## InAs, substitutional molybdenum on the indium site, q = +1, spin state 2S = 2
r2SCAN results
remark: the host's gap nearly or wholly closes in this functional
stretching force constant between Mo and As (the 4 nearest As): 7.4 eV/Å²